First-principles data

At the rev-vdW-DF2 level, the neutral V(Sb) defect (site 2 of 3) in BiSb3Se3Te3 (Cm, No. 8) (30-atom simulation cell) (remark: doubtful: the moment doesn't fit the electron count, so bands are partly filled on this k-mesh) shows a total spin magnetic moment of the cell of 0.768 Bohr magnetons and a largest on-site spin moment of 0.061 Bohr magnetons.
According to GGA-PBE, the N(O) defect (site 3 of 3) in HfSn3O8 (C2/m, No. 12) (with 12.5% nitrogen) has a total spin magnetic moment of the cell of 1 Bohr magnetons and a largest on-site spin moment of 0.695 Bohr magnetons.
At the revTPSS level, the Sb(Te) defect in wurtzite magnesium telluride (P63mc, No. 186) (1-in-18 replacement) shows a total spin magnetic moment of the cell of 1 Bohr magnetons and a largest on-site spin moment of 0.234 Bohr magnetons.
According to r²SCAN, the Sb(Se) defect (next to 1 Cd and 3 Zn) in CdZnSSe (P3m1, No. 156) (1-in-8 replacement) (remark: doubtful: the moment doesn't fit the electron count, so bands are partly filled on this k-mesh) has a total spin magnetic moment of the cell of 0.556 Bohr magnetons and a largest on-site spin moment of 0.140 Bohr magnetons.